Calculated properties

- niobium carbide NbC (Fm-3m), cobalt diffusion via vacancies, Nb-site substitutional–vacancy pair, vacancy also on the Nb site: RPBE on r2SCAN geometries (remark: not checked against measurements; the ideal crystal is unstable in this method) vacancy–solute binding energy, positive for attraction 0.00 eV
- titanium aluminum nitride TiAlN2 (I4_1/amd), copper diffusion via vacancies, ordered compound, not a random alloy, X_N–V_N pair (X = migrating atom): DFT-r2SCAN (remark: not checked against measurements) vacancy–solute binding energy, positive for attraction 1.01 eV
- Nb4N3 (I4/mmm), Co migration by the vacancy mechanism, on Nb's site, paired with a vacancy of Nb: optB86b-vdW on r2SCAN geometries (remark: not checked against measurements) vacancy–solute binding energy, positive for attraction 0.07 eV
- zirconium nitride ZrN (Fm-3m), ruthenium diffusion via vacancies, Zr-site substitutional–vacancy pair, vacancy also on the Zr site: DFT-r2SCAN (remark: not checked against measurements) vacancy–solute binding energy, positive for attraction 0.17 eV
- NiAl intermetallic (Pm-3m), molybdenum diffusion via vacancies, Ni-site substitutional–vacancy pair, vacancy also on the Ni site: PBEsol on r2SCAN geometries (remark: not checked against measurements) vacancy–solute binding energy, positive for attraction 0.11 eV
- WSi2 (I4/mmm), Sn migration by the vacancy mechanism, on Si's site, paired with a vacancy of Si: PBEsol on r2SCAN geometries (remark: not checked against measurements; may not be converged with the cell's size) vacancy–solute binding energy, positive for attraction 0.50 eV
- CuAl2 intermetallic (I4/mcm), molybdenum diffusion via vacancies, Al-site substitutional–vacancy pair, vacancy also on the Al site: optB86b-vdW on r2SCAN geometries (remark: not checked against measurements) vacancy–solute binding energy, positive for attraction 0.42 eV
- RuTi intermetallic (Pm-3m), copper diffusion via vacancies, Ti-site substitutional–vacancy pair, vacancy also on the Ti site: PBEsol on r2SCAN geometries (remark: not checked against measurements; may not be converged with the cell's size) vacancy–solute binding energy, positive for attraction -0.49 eV
- TiC (Fm-3m), Ag migration by the vacancy mechanism, on C's site, paired with a vacancy of C: optB86b-vdW on r2SCAN geometries (remark: not checked against measurements) vacancy–solute binding energy, positive for attraction 0.12 eV
- hafnium nitride HfN (Fm-3m), cobalt diffusion via vacancies, Hf-site substitutional–vacancy pair, vacancy also on the Hf site: DFT-r2SCAN (remark: not checked against measurements) vacancy–solute binding energy, positive for attraction 0.04 eV
- molybdenum nitride Mo2N (I4_1/amd), titanium diffusion via vacancies, Mo-site substitutional–vacancy pair, vacancy also on the Mo site: optB86b-vdW on r2SCAN geometries (remark: not checked against measurements; the host's order may not be its lowest; the perfect host can distort, which makes this less sure; may not be converged with the cell's size) vacancy–solute binding energy, positive for attraction -0.27 eV
- titanium nitride TiN (Fm-3m), lithium diffusion via vacancies, Ti-site substitutional–vacancy pair, vacancy also on the Ti site: PBEsol on r2SCAN geometries (remark: not checked against measurements) vacancy–solute binding energy, positive for attraction -0.06 eV